DFT results

Zr₂Hf₂C (P4/mmm), SL with (m, n) = (1, 1) | r²SCAN | density 9.457 g/cm³ | mean distance to the nearest neighbour 2.472 Å | lattice constant a 4.648 Å | lattice constant c 4.482 Å | mean distance from Zr to its 2 nearest neighbours 2.324 Å | mean distance from Hf to its 2 nearest neighbours 2.735 Å
RuFeSr₂O₆ (Fm3̄m) | OFR2 | density of states within about 0.4 eV of the Fermi level 0.639 states/eV per atom | spin polarisation near the Fermi level 25.85 % | largest spin moment on one atom 3.795 μB
AgNi₄Hf (F4̄3m) | HSE | energy of formation -0.24 eV/atom
Cu₃Pd₂Ni₂Mn (P4/mmm), SL with (m, n) = (2, 2) | PET-OMat-S (machine-learned potential) (remark: not the ground state) | shear modulus (Hill average) 52.75 GPa | Young's modulus (Hill average) 140.9 GPa | elastic constant C11 208.4 GPa | elastic constant C12 80.71 GPa | elastic constant C13 135.4 GPa | elastic constant C33 163.3 GPa